First-principles data

| Crystal | Case | Functional | Remark | XPS chemical shift of Zn 2p3/2 from the substrate component [eV] | Initial-state contribution to the substrate-referenced zinc 2p3/2 binding-energy shift [eV] |
|---|---|---|---|---|---|
| hydroxylated wurtzite ZnO(0001) with a bridging OH density of 5.6 × 10¹⁴ cm⁻² | Zn atom (in C2H5Zn; bonded to C, and to 2 O of the surface) of reacted ZnEt2 (split into C2H5Zn (on O) and C2H5 (on Zn)), surface concentration Γ = 0.92 nm⁻² | r2SCAN ΔSCF on r2SCAN+rVV10 geometries | its lab check passed, but had no case like this; the slab has an unscreened polarization field; the slab's own field lowers the top's lines by roughly 0.2 eV against the substrate's; other products may be lower | 0.73 | 0.61 |